DFT results

With TASK on r2SCAN geometries, we obtain for Sb-substituted SiGe (F-43m, Ge-site dopant fraction 6.25%, dopant concentration 1.5×10²¹ cm⁻³) (periodically doped ordered alloy, neutral impurities, r2SCAN cell parameters from before doping, excluding SOC) (remark: not checked against measurements) a number of free electrons per dopant atom of 1.

Calculations on Si3Ge (P-4m2) with Sb on 2.08% of the Si sites (7.5×10²⁰ cm⁻³) (ordered alloy, periodic array of neutral dopants, site beside 2 Si and 2 Ge, at the undoped r2SCAN lattice, site symmetry mm2, no spin-orbit coupling) with LAK on r2SCAN geometries (remark: not checked against measurements; another form is close in energy, and other methods may prefer it) yield a number of free electrons per dopant atom of 1.

With r2SCAN, we obtain for the F-43m InAs host with tin incorporated at 3.7% of the indium lattice positions (6.6×10²⁰ cm⁻³) (non-SOC calculation, ordered array of charge-neutral dopants, undoped r2SCAN+rVV10 cell parameters) (remark: not checked against measurements) a number of free electrons per dopant atom of 1.

Calculations on 4H-SiC (space group P6₃mc) with 0.781% of the Si atoms replaced by P (3.8×10²⁰ cm⁻³) (charge-neutral periodic doping, quasicubic site bonded to 4 carbon atoms, cell fixed to the undoped r2SCAN lattice, dopant site symmetry 3m, no spin-orbit interaction) with TASK on r2SCAN geometries (remark: not checked against measurements; another form is close in energy, and other methods may prefer it) yield a number of free electrons per dopant atom of 1.

Calculations on β-Ga2O3 (C2/m) with F on 1.67% of the O sites (9.5×10²⁰ cm⁻³) (periodic array of neutral dopants, site beside 3 Ga (1 of them tetrahedral), at the undoped r2SCAN lattice, site symmetry m, no spin-orbit coupling) with r2SCAN (remark: not checked against measurements; another form is close in energy, and other methods may prefer it) yield a number of free electrons per dopant atom of 1.

With r2SCAN, we obtain for 4H-SiC (P63mc) with As on 2.08% of the C sites (1.0×10²¹ cm⁻³) (periodic array of neutral dopants, site beside 4 Si (hexagonal), at the undoped r2SCAN lattice, site symmetry 3m, no spin-orbit coupling) (remark: not checked against measurements; another form is close in energy, and other methods may prefer it) a number of free electrons per dopant atom of 1.

Calculations on cerium-doped R3m InGaZnO4 with a dopant concentration of 3.1×10²¹ cm⁻³ (25% of the gallium sites) (crystal with separate Ga and Zn layers, neutral dopants in a periodic supercell, undoped r2SCAN lattice parameters, without SOC) with LAK on r2SCAN geometries (remark: not checked against measurements; one dopant per cell can't show mixed charge states; dopant states pin the Fermi level, so the carrier count is an estimate) yield a number of free electrons per dopant atom of 0.13.

Calculations on germanium-doped R3m InGaZnO4 with a dopant concentration of 3.1×10²¹ cm⁻³ (25% of the gallium sites) (crystal with separate Ga and Zn layers, neutral dopants in a periodic supercell, undoped r2SCAN lattice parameters, without SOC) with r2SCAN (remark: not checked against measurements) yield a number of free electrons per dopant atom of 1.